Simulation summary

- monoclinic HfO2 (space group P21/c), La on Hf's site next to Nb on Hf's site, charge +2, spin 1, about C1 symmetry, nucleus: O with 2 Hf at 2.04 to 2.09 Å, 1 O at 2.09 Å and 1 La at 2.35 Å, 6.05 Å from the atom with the most spin: r2SCAN on HSE06 geometries ¹⁷O quadrupole coupling constant -6.93 MHz, site spin magnetisation (Voronoi-cell integration) 0.438 electrons
- hafnon (hafnium orthosilicate), Mn replacing Hf, charge -2, spin 5/2, about D2d symmetry, nucleus: O with 1 Si at 1.60 Å, 1 Hf at 2.15 Å and 1 Mn at 2.17 Å, 2.17 Å from the atom with the most spin, mean of 4 alike: r2SCAN on HSE06 geometries (remark: in a test radical the isotropic part was over 25% off the all-electron value) ¹⁷O isotropic hyperfine coupling constant -9.80 MHz, ¹⁷O anisotropic hfi parameter (A∥ − a)/2 -1.15 MHz